Computed values

* single HCl molecule on suspended graphene with a one-ring hexavacancy whose 6 edge carbons are substituted by oxygen, physically adsorbed: r²SCAN+rVV10 distance of its centre of mass from the sheet's mid-plane 2.22 Å, lateral distance of its centre of mass from the defect's centre 0.07 Å, angle between the line from the molecule's Cl to its H and the normal that points away from the sheet 174 degrees, Bader charge of the molecule 0.01 e, shortest distance from the molecule's H to the sheet's O 2.82 Å, shortest distance from the molecule's Cl to the sheet's O 3.57 Å